orthorhombic Cu2OCl2 (space group Fddd, no. 70); r²SCAN+U; largest spin moment within a sphere 0.62 μB; best other order less best altermagnet -3.1 meV per magnetic atom; vs measured: ordered moment = 0.66 μB (single crystal, for Cu, single-crystal neutron diffraction)
orthorhombic V3NiRh4 (space group Pmma, no. 51); DFT-r2SCAN; largest spin moment within a sphere 1.14 μB